Computed values

orthorhombic HfZr2Co (#36); LDA (remark: doubtful: it includes the strain energy of another functional's geometry); excess enthalpy over a mechanical mixture of Cmcm Zr3Co and Cmcm Hf3Co 0.375 meV atom⁻¹
monoclinic ordered Hf2.5Zr0.5Co (#8); LDA (remark: doubtful: it includes the strain energy of another functional's geometry); excess enthalpy over a mechanical mixture of Cmcm Zr3Co and Cmcm Hf3Co 0.796 meV atom⁻¹